DFT results

formula & space group & system & theory & result \\
\hline
NbPd5Si & P4/mmm & - & r²SCAN+D3(BJ)-ATM & electronic density of states near the Fermi level (within about 0.2 eV) 0.757 states/eV per atom \\
Zr3Pd4In2 & P-3m1 & - & r²SCAN & a-axis lattice constant 4.652 Å; c lattice constant 8.814 Å; crystal density 9.340 g/cm³; nearest-neighbor distance averaged over all atoms 2.757 Å; shortest Zr nearest-neighbour distance 2.770 Å; maximum distance from Zr to its first-shell neighbors 3.433 Å \\
NaBa4Ta3O12 & Im-3m & +4.5% shear strain between [110] and [001] & PBEsol & computed smallest valence-to-conduction band gap at the same k-point 2.867 eV \\
HfSi6C7 & Imm2 & - & HSE06 & computed band gap 1.64 eV \\